Simulation summary

formula; case; functional; remark; energy to replace one silicon atom with bromine, referred to gaseous HBr less half a molecule of H2 and to solid silicon [eV]
Br in place of one Si atom 5.1 Å below the Si-terminated C49-TiSi2(021) surface; axes a < c < b; BEEF-vdW on rescaled rev-vdW-DF2 geometries; "the same calculation in rev-vdW-DF2 missed its lab check on pure metals; the real surface would probably be partly covered by its own adatoms"; 3.07